Ga3SeS2 (space group C2/m), sheet, 2 layers
functional: r2SCAN+rVV10
ionization potential: 6.0 eV

tetragonal Pb4Ru4O13 (space group No. 119), neutral V_Pb defect, 42-atom cell
functional: DFT-PBE
density of states within about 0.4 eV of the Fermi level: 0.546 states/eV per atom

willemite-II Si3N4 (space group I-43d), Ce substituting for Si, 1 in 12
functional: SevenNet-0+D3(BJ) (machine-learned potential)
substitution energy: 1.0 eV

CaCdF4 (space group C2/m), (100) surface, 6.2 Å film
functional: DFT-PBEsol
mean distance to the nearest neighbour: 2.316 Å
distance between the film's outermost nuclei: 4.697 Å
shortest distance between two atoms: 2.306 Å